{"formula": "Pb2SiC", "sg": "P-6m2", "xc": "rev-vdW-DF2", "volume [Å³/atom]": 27.6}
{"formula": "SrNbSbS6", "sg": "P312", "case": "uniaxially strained by -3% along [0001]", "xc": "DFT (LDA)", "volume [Å³/atom]": 23.7}
{"formula": "LuNi2B2C (lutetium nickel borocarbide)", "sg": "I4/mmm", "case": "at 2 GPa", "xc": "MACE-MPA-0 (machine-learned potential)", "volume [Å³/atom]": 10.4}
{"formula": "ordered CsCl0.5Br0.5", "sg": "P4/mmm", "xc": "DFT-PBE", "volume [Å³/atom]": 39.7}
{"formula": "HfZrSi2O8", "sg": "Pmmm", "xc": "DFT-r2SCAN", "volume [Å³/atom]": 10.4}
{"formula": "RuIr", "sg": "R-3m", "xc": "DFT-PBEsol", "volume [Å³/atom]": 13.7}
{"formula": "MnFe4Pd2Ni3", "sg": "P4mm", "case": "uniaxially strained by +0.75% along [100]", "xc": "PET-OMat-S (machine-learned potential)", "volume [Å³/atom]": 12.4}
{"formula": "MgZnO2", "sg": "P4/mmm", "xc": "vdW-DF-cx", "volume [Å³/atom]": 9.8}